First-principles data

| Formula | Case | Theory | Bader net atomic charge of the reacting Co at the saddle point [e] | Bader net atomic charge of the reacting C at the saddle point [e] | Bader net atomic charge of the reacting H at the saddle point [e] |
|---|---|---|---|---|---|
| Co(0001), with a full layer of H in fcc hollows | reaction SiMe3(NMe2) → C5H14NSi* + H* (by C-H scission; SiMe3(NMe2) = (dimethylamino)trimethylsilane), 0.84 nm² cell | r2SCAN+rVV10 | 0.29 | 0.46 | -0.08 |